crystal	symmetry	functional	result
NbCoNi	Cmcm	r²SCAN with spin–orbit coupling	orbital magnetic moment of cobalt with spins along [1 −0.06 0] 0.061 μ_B; orbital magnetic moment of nickel with spins along [1 −0.06 0] 0.009 μ_B
Fe2Co	C2/m	r²SCAN with spin–orbit coupling	orbital magnetic moment of cobalt with spins along [0.77 0 1] 0.072 μ_B
Ca2Co3As4	P-4m2	r²SCAN with spin–orbit coupling	orbital moment of Ca for c-axis magnetisation 0.001 μ_B; Ca orbital moment for magnetization along the a axis 0.002 μ_B
VPd14Ag	P4/mmm	r²SCAN with spin–orbit coupling	V orbital moment for magnetization along the a axis 0.022 μ_B
GaMoF6	R-3	r²SCAN with spin–orbit coupling	orbital moment of Mo for c-axis magnetisation -0.074 μ_B; Mo orbital moment for magnetization along the a axis -0.076 μ_B
Ru2O5	C2/m	r²SCAN with spin–orbit coupling	orbital magnetic moment of ruthenium with spins along [1 0 0.27] -0.008 μ_B; Ru orbital moment for magnetization along the b axis -0.007 μ_B
Rb2PtO2	I4/mmm	r²SCAN with spin–orbit coupling	orbital moment of O for c-axis magnetisation -0.027 μ_B; Pt orbital moment for magnetization along [1 −1 0] 0.254 μ_B
Ta3Fe2Ru	P4/mmm	r²SCAN with spin–orbit coupling	Ru orbital moment for magnetization along the a axis 0.005 μ_B
Fe2CoZnN	P4/mmm	r²SCAN with spin–orbit coupling	orbital moment of Fe for c-axis magnetisation 0.059 μ_B; orbital moment of Zn for c-axis magnetisation -0.002 μ_B; Fe orbital moment for magnetization along the a axis 0.048 μ_B
Ni14PtZn	Amm2	r²SCAN with spin–orbit coupling	orbital moment of Pt for c-axis magnetisation 0.056 μ_B; Pt orbital moment for magnetization along the a axis 0.054 μ_B
Mg2MnRh9	P4/mmm	r²SCAN with spin–orbit coupling	orbital moment of Mn for c-axis magnetisation 0.021 μ_B; Mn orbital moment for magnetization along the a axis 0.021 μ_B
ScNb4Mn5	P4/mmm	r²SCAN with spin–orbit coupling	orbital moment of Sc for c-axis magnetisation 0.004 μ_B
Sc5CrRu6	Immm	r²SCAN with spin–orbit coupling	Cr orbital moment for magnetization along the b axis 0.003 μ_B; Cr orbital moment for magnetization along the a axis 0.000 μ_B
Sc2MnPt3Si4	P-4m2	r²SCAN with spin–orbit coupling	Mn orbital moment for magnetization along the a axis 0.047 μ_B; Sc orbital moment for magnetization along the b axis 0.007 μ_B; Mn orbital moment for magnetization along the b axis 0.045 μ_B
CuMnS2	R3m	r²SCAN with spin–orbit coupling	orbital magnetic moment of copper with spins along [1 0.50 0] 0.019 μ_B
Sr2Mn2SnO8	C2/m	r²SCAN with spin–orbit coupling	orbital magnetic moment of manganese with spins along [1 0 0.08] -0.016 μ_B; orbital magnetic moment of manganese with spins along [0.14 0 1] -0.015 μ_B
α-MnSe	Fm-3m	r²SCAN with spin–orbit coupling	Mn orbital moment for magnetization along [1 1 −1] 0.013 μ_B; Mn orbital moment for magnetization along [1 −1 0] 0.013 μ_B
V3Mn2Ga2	R-3m	r²SCAN with spin–orbit coupling	orbital moment of Mn for c-axis magnetisation 0.009 μ_B; Mn orbital moment for magnetization along the a axis 0.013 μ_B
FeIr3	Cmmm	r²SCAN with spin–orbit coupling	Fe orbital moment for magnetization along the b axis 0.069 μ_B; Fe orbital moment for magnetization along the a axis 0.116 μ_B
Na6CrCl8	I4/mmm	r²SCAN with spin–orbit coupling	Cr orbital moment for magnetization along the a axis -0.008 μ_B
ScCr2Pd9	P4/mmm	r²SCAN with spin–orbit coupling	orbital moment of Cr for c-axis magnetisation 0.013 μ_B; Cr orbital moment for magnetization along the a axis 0.011 μ_B
MnNi5Pt6	Cmmm	r²SCAN with spin–orbit coupling	orbital moment of Mn for c-axis magnetisation 0.025 μ_B; Mn orbital moment for magnetization along the a axis 0.033 μ_B
LaFeNi4	P-6m2	r²SCAN with spin–orbit coupling	orbital moment of La for c-axis magnetisation -0.011 μ_B; orbital moment of Fe for c-axis magnetisation 0.037 μ_B; La orbital moment for magnetization along the a axis -0.007 μ_B; Fe orbital moment for magnetization along the a axis 0.055 μ_B
CrSiSe3	R-3	r²SCAN with spin–orbit coupling	orbital moment of Cr for c-axis magnetisation -0.006 μ_B; Cr orbital moment for magnetization along the a axis 0.007 μ_B